Computed values

TaPI in #187
functional: PBE+D3(BJ)
heat of formation: -0.29 eV atom⁻¹

InVO₄ (indium orthovanadate) in #88
functional: PBEsol
heat of formation: -2.08 eV atom⁻¹

SrPd₂AsP in #107
functional: PET-MAD-S 1.6 (machine-learned potential)
heat of formation: -0.87 eV atom⁻¹

Hg4GaVO8 in F222
functional: PBE+D3(BJ)
heat of formation: -1.09 eV atom⁻¹